DFT results

With GGA-PBEsol, we obtain for Sc3Zr [Pmm2] a density of states within about 0.2 eV of the Fermi energy of 1.697 states/eV per atom, a mean carrier speed at the Fermi energy of 1.806 10⁵ m/s, a G_VRH of 36.78 GPa, a Hill Young's modulus EH of 93.39 GPa, a directionally averaged bare plasma frequency of 3.130 eV and a direction-averaged resistivity scaling figure of merit (ρ0λ) of 12.30 10⁻¹⁶ Ω m².
Calculations on Y2SeS2 [C2/m] with DFT-LDA yield a me* of 0.40 m0.
Calculations on Sn2Si3Ge5 [R3m] with GFN1-xTB (tight binding) yield a mean atomic volume of 25 Å³/atom.
Calculations on BiInSb2S6 [Imm2] with r²SCAN yield a mass density of 5.296 g/cm³, a ⟨dNN⟩ of 2.649 Å, a cell parameter a of 3.938 Å, a lattice parameter b of 5.556 Å, a unit-cell parameter c of 21.77 Å and an average nearest-neighbor distance at the 6-coordinate S site of 2.918 Å.
Calculations on Ga4N3P [P-43m] (cell parameters taken from Al4N3P) with MVS yield a theoretical E_gap of 0.3 eV.
Calculations on zinc-blende AlAs [F-43m] (+1.5% (001) biaxial strain) with DD-RSH-CAM yield a theoretical direct gap Eg,dir of 2.609 eV. As measured, unstrained AlAs (F-43m) has a smallest direct gap of 3.0 eV (300 K).
Calculations on Ru3Ga [Fm-3m] with r²SCAN yield a density of states within about 0.2 eV of the Fermi energy of 0.902 states/eV per atom, a mean carrier speed at the Fermi energy of 2.596 10⁵ m/s, a spin polarization near the Fermi level of 39.27 % and a maximum site-projected spin moment of 1.710 μB.
With rVV10, we obtain for Ga4Te3Se [Pm] a bulk modulus B of 27 GPa.
With GGA-PBEsol, we obtain for Mg2Zn3Te5 [I-4m2] a lowest zone-center optical phonon frequency (negative if imaginary) of 31.47 cm^-1, an average ε∞ of 7.514, a direction-averaged n(0) of 2.741 and a Δn (ne − no) of -0.039.
Calculations on SrPtGe3 [I4mm] (pressure: 5 GPa) with HSE12 yield a theoretical E_gap of 0.0 eV. Experiment gives SrPtGe3 (BaNiSn3 type, I4mm) at ambient pressure a band gap of 0 eV (a metal, no gap).
Calculations on WPt5 [P-62m] with EAM (force field) yield a mean atomic volume of 16 Å³/atom.
Calculations on HfIrCu [Cmcm] ((010) in-plane biaxial strain of -2.25%, no out-of-plane cell relaxation) with r²SCAN yield a lowest zone-center optical phonon frequency (negative if imaginary) of 87.78 cm^-1.